Task: estimate the r²SCAN result for Zn3Na7Cl13 (space group P63, #173).
Answer: magnetic moment per atom 0.00 Bohr magnetons per atom

Task: estimate the r²SCAN result for MoZrK2N4 (space group I-4, #82).
Answer: magnetic moment per atom 0.00 Bohr magnetons per atom

Task: estimate the r²SCAN result for Ag2ZnSiO4 (space group P42/nnm).
Answer: magnetic moment per atom 0.00 Bohr magnetons per atom

Task: estimate the r²SCAN result for Pb2TlSe2Cl (space group I4/mmm, #139).
Answer: magnetic moment per atom 0.00 Bohr magnetons per atom

Task: estimate the r²SCAN result for SnBiAgS3 (space group Pmn21, #31).
Answer: magnetic moment per atom 0.00 Bohr magnetons per atom

Task: estimate the r2SCAN+rVV10 result for BeBaF4 (space group I41/amd, #141).
Answer: magnetic moment per atom 0.00 Bohr magnetons per atom

Task: estimate the r2SCAN+rVV10 result for MgNH (space group P4/nmm, #129).
Answer: magnetic moment per atom 0.00 Bohr magnetons per atom

Task: estimate the r²SCAN result for TaNa3O4 (space group I-43m, #217).
Answer: magnetic moment per atom 0.00 Bohr magnetons per atom

Task: estimate the r2SCAN+rVV10 result for KAs4O6Br (space group P6/mmm, #191).
Answer: magnetic moment per atom 0.00 Bohr magnetons per atom

Q: What does r2SCAN+rVV10 give for TiMgCl6 (space group R3, #146)?
A: The magnetic moment per atom is 0.00 Bohr magnetons per atom.

Task: estimate the r²SCAN result for scheelite-type ReRbO4.
Answer: magnetic moment per atom 0.00 Bohr magnetons per atom

Task: estimate the r2SCAN+D4 result for TaCO4 (space group Cmmm, #65).
Answer: magnetic moment per atom 0.00 Bohr magnetons per atom

Q: What does r²SCAN give for ScRa2AsO6 (space group Fm-3m, #225)?
A: The magnetic moment per atom is 0.00 Bohr magnetons per atom.

Task: estimate the r²SCAN result for HfZnN2 (space group P3m1, #156).
Answer: magnetic moment per atom 0.00 Bohr magnetons per atom

Q: What does r2SCAN+rVV10 give for Zr3Hf (space group Pm-3m, #221)?
A: The magnetic moment per atom is 0.00 Bohr magnetons per atom.

Q: What does r2SCAN+rVV10 give for SnHgBa (space group P63/mmc, #194)?
A: The magnetic moment per atom is 0.00 Bohr magnetons per atom.